Simulation summary

Task: estimate the DFT-r2SCAN result for a C interstitial in Ni3TbB2 in P6/mmm (remark: 4f moments left out).
Answer: change of the cell's net moment with one C atom added 0.00 μB